Task: estimate the r2SCAN ΔSCF on r2SCAN+rVV10 geometries result for a surface Hf atom (bonded to 6 O, and to O of the adsorbate; 1.1 Å below the adsorbate-free surface's top heavy atom; one of 3 alike) beside the adsorbed product of the step Ti(OiPr)4 → Ti(OiPr)3* + OiPr* on bare (-111) surface of monoclinic HfO2 (surface coverage 0.76 nm⁻²) (remark: its lab check passed, but had no case like this; the product may have lower forms; less sure for a transition metal in a compound).
Answer: Hf 4f7/2 relative binding energy (substrate line set to zero) -0.02 eV, initial-state contribution to the substrate-referenced hafnium 4f7/2 binding-energy shift -0.06 eV and final-state (screening) contribution to the Hf 4f7/2 binding energy shift from the substrate line 0.04 eV